Calculated properties

Formula	Symmetry	System	Method	Remark	Result
MgScNi	P4/mmm	(110) surface, 9.0 Å film	HSEsol	-	calculated band gap 0.00 eV
lutetium zirconium oxide (Lu4Zr3O12)	No. 1	-	DFT (PBEsol)	-	formation energy -3.58 eV per atom
TaTi2W4Cr intermetallic	No. 12	-	DFT (r2SCAN)	-	volume 15.6 Å³ per atom
molybdenum arsenide (Mo2As3)	No. 11	-	hybrid DFT (HSE06)	doubtful: it includes the strain energy of another functional's geometry	formation energy -0.27 eV per atom
LaY5Bi6 intermetallic	No. 12	(010) facet, 13.4-Å-thick slab	DFT (PBEsol)	-	work function 3.93 eV
AlB3P2As2 (11-20)	No. 156	8.4-Å-thick slab	vdW-DF	-	electron affinity 4.46 eV
hafnium niobium titanium carbide (Hf3Nb3TiC7)	No. 8	neutral interstitial C, 42 atoms per supercell	DFT (r2SCAN)	-	density of states within about 0.4 eV of the Fermi level 0.245 states/eV per atom
ScNbO4	C2/c	(110) surface, 9.0 Å film	DFT (LDA)	-	ionization energy 6.32 eV
Hf2Cr3Al	R-3m	neutral Al-on-Hf antisite, 24-atom cell	rMS-RPBEl	-	density of states within about 0.4 eV of the Fermi level 1.006 states/eV per atom
Pt4SSe4Te3	P1	Bi substituting for Pt (next to 1 S, 1 Se and 4 Te), 1 in 8	DFT (LDA)	-	density of states within about 0.4 eV of the Fermi level 0.347 states/eV per atom
MnSi2 (manganese disilicide)	No. 139	(001) facet, 11.0-Å-thick slab	DFT (r2SCAN)	-	calculated band gap 0.00 eV
NbPd4 intermetallic	No. 87	(100) facet, 6.2-Å-thick slab	r2SCAN+rVV10	-	surface energy 2.54 J/m²
titanium molybdenum vanadium oxide (TiMoVO6)	No. 102	-	MACE-MPA-0 (machine-learned potential)	doubtful: it relaxed to a cell whose proportions differ from the given one's by over 8%	bulk modulus 216 GPa
TaW4 intermetallic	No. 87	-	hybrid DFT (HSE06)	-	density of states within about 0.4 eV of the Fermi level 0.306 states/eV per atom
SrMgLaIn	P4mm	(110) surface, 13.9 Å film	r2SCAN+SOC	-	work function 3.21 eV
W3Si5C8	Cm	-	hybrid DFT (HSE06)	-	density of states within about 0.4 eV of the Fermi level 0.146 states/eV per atom
Hf4AlGe7	C2	neutral Ge-on-Al antisite, 48-atom cell, from the pure elements	PET-MAD-S 1.6 (machine-learned potential)	-	formation energy 0.27 eV
MgNi2Al intermetallic	No. 225	-	DFT (LDA)	-	density of states within about 0.2 eV of the Fermi level 0.546 states/eV per atom; mean Fermi velocity 5.995 10⁵ m/s
Ba3SnN	P63/mmc	(11-20) surface, 7.6 Å film	rev-vdW-DF2	-	work function 2.33 eV
In2Ga2Se3Te	Pm	neutral Ga vacancy (site 4 of 4), 32-atom cell, from the pure elements	rVV10	-	formation energy 1.67 eV
Ba3Ta2TiO9	P-3m1	-	HISS	-	calculated band gap 0.00 eV
strontium palladium phosphide (SrPdP)	No. 109	-	DFT (PBEsol)	-	density of states within about 0.4 eV of the Fermi level 0.434 states/eV per atom
Mg2HgZnSe2S2	No. 5	-	DFT (r2SCAN)	-	elastic Debye temperature 243.6 K
V2GaC MAX phase (10-10)	-	5.0-Å-thick slab	DFT (PBEsol)	-	surface energy 2.99 J/m²